Simulation summary

Q: What does r²SCAN+rVV10 give for polar orthorhombic (Pca21) ZrO2 with Ca on 6.25% of the cation sites and Nb on 12.5% of the cation sites (stress-free, one quasi-random Zr26Nb4Ca2O64 cell, single domain, axis 1 the long one and 3 along the polarization as counted from fluorite) (remark: not checked against measurements)?
A: The piezoelectric constant d33 is -1.7 pm/V, the piezoelectric constant d31 is -3.8 pm/V, the piezoelectric constant d32 is -3.4 pm/V, the piezoelectric constant d15 is -2.1 pm/V, the piezoelectric constant d24 is 14.0 pm/V and the piezoelectric constant d33,f of a clamped film (along c) is -3.96 pm/V.

Task: estimate the PBEsol result for polar orthorhombic (Pca21) HfO2 with La on 12.5% of the cation sites and F on 6.25% of the anion sites (stress-free, one quasi-random Hf28La4O60F4 cell, single domain, axis 1 the long one and 3 along the polarization as counted from fluorite) (remark: not checked against measurements).
Answer: piezoelectric constant d33 -1.3 pm/V, piezoelectric constant d31 -3.5 pm/V, piezoelectric constant d32 -1.3 pm/V, piezoelectric constant d15 -2.2 pm/V, piezoelectric constant d24 7.6 pm/V and piezoelectric constant d33,f of a clamped film (along c) -2.95 pm/V

Q: What does r²SCAN+rVV10 give for wurtzite-type Zn0.67Mg0.33O containing Ge at 4.17% of cation sites and charge-balancing cation vacancies at 4.17% of cation sites (stress-free, one quasi-random Zn28Mg16Ge2O48 cell, single domain) (remark: this method missed its lab check)?
A: The piezoelectric constant d33 is 20.4 pm/V, the piezoelectric constant d31 is -8.2 pm/V, the piezoelectric constant d15 is -10.7 pm/V and the piezoelectric constant d33,f of a clamped film (along c) is 10.51 pm/V.

Q: What does r2SCAN give for polar orthorhombic (Pca21) ZrO2 with Y on 3.12% of the cation sites and H on 1.56% of the anion sites (stress-free, one quasi-random Zr31YO63H cell, single domain, axis 1 the long one and 3 along the polarization as counted from fluorite) (remark: not checked against measurements)?
A: The piezoelectric constant d33 is -1.8 pm/V, the piezoelectric constant d31 is -3.5 pm/V, the piezoelectric constant d32 is -3.0 pm/V, the piezoelectric constant d15 is -3.5 pm/V, the piezoelectric constant d24 is 8.4 pm/V and the piezoelectric constant d33,f of a clamped film (along c) is -3.78 pm/V.

Q: What does LDA give for Ga/V co-substituted Pca2₁ ZrO2 (Ga on 3.12% of cation sites, V on 3.12% of cation sites) (stress-free, one quasi-random Zr30GaVO64 cell, single domain, axis 1 the long one and 3 along the polarization as counted from fluorite) (remark: not checked against measurements)?
A: The piezoelectric constant d33 is -3.1 pm/V, the piezoelectric constant d31 is -3.2 pm/V, the piezoelectric constant d32 is -3.2 pm/V, the piezoelectric constant d15 is -3.3 pm/V, the piezoelectric constant d24 is 11.3 pm/V and the piezoelectric constant d33,f of a clamped film (along c) is -5.18 pm/V.

Q: What does HSE06 give for wurtzite ZnO with 25% Co on the cation sublattice (stress-free, one quasi-random Zn36Co12O48 cell, single domain) (remark: the same calculation in r2SCAN+rVV10 missed its lab check; an electronic state is unsure)?
A: The piezoelectric constant d33 is 9.6 pm/V, the piezoelectric constant d31 is -4.6 pm/V, the piezoelectric constant d15 is -9.8 pm/V and the piezoelectric constant d33,f of a clamped film (along c) is 5.06 pm/V.

Q: What does r2SCAN give for wurtzite-type Zn0.67Mg0.33O containing Ga at 8.33% of cation sites and charge-balancing cation vacancies at 4.17% of cation sites (stress-free, one quasi-random Zn26Mg16Ga4O48 cell, single domain) (remark: the same calculation in r2SCAN+rVV10 missed its lab check)?
A: The piezoelectric constant d33 is 23.1 pm/V, the piezoelectric constant d31 is -9.3 pm/V, the piezoelectric constant d15 is -10.1 pm/V and the piezoelectric constant d33,f of a clamped film (along c) is 11.20 pm/V.